{"compound": "Ba2MnMoO6", "space_group": "R-3m", "method": "r2SCAN+U", "principal component of the electric field gradient at the manganese site [×10²¹ V/m²]": 1.90, "quadrupole asymmetry parameter for manganese": 0.01, "abs(CQ) for Mn [MHz]": 15.2, "highest zero-field quadrupole resonance frequency of the Mn nuclei [MHz]": 4.56}
{"compound": "Zn2WO4", "space_group": "No. 15", "method": "r2SCAN+U", "mh* (29° from c) [mₑ]": 0.36, "mh at 29° to the (100) plane normal [mₑ]": 0.74, "hole effective mass along b [mₑ]": 1.1}